Computed values

Formula & System & Functional & Remark & C_Q(²H) [MHz] & Electric field gradient asymmetry parameter \\
\hline
a-GaZnO (Ga:Zn = 2:1) & H atom (of a hydroxyl; nearest O at 0.968 and 2.18 Å; its O has Zn at 1.98 Å (which has 4 O), Ga at 2.03 Å (5 O)) at interstitial H (charge +1; as a hydroxyl; nearest metals Zn at 2.3 Å, Ga at 2.4 Å, Zn at 2.8 Å, Ga at 3.0 Å and Ga at 3.1 Å) & r2SCAN & such values missed their lab check, which had only other elements; a learned potential made the glass & 0.292 & 0.04 \\
In₂O₃ in the amorphous state & H atom (neighbours In at 1.88 Å (which has 4 O), In at 1.95 Å (5 O); nearest O at 2.48 and 2.62 Å) at an O vacancy holding one H (charge +1; as H on metal; the missing O was bonded to 3 In; nearest metals In at 2.1 Å, In at 2.2 Å, In at 2.3 Å, In at 3.1 Å and In at 3.2 Å) & r2SCAN & such values missed their lab check, which had only other elements; a learned potential made the glass & 0.053 & 0.19 \\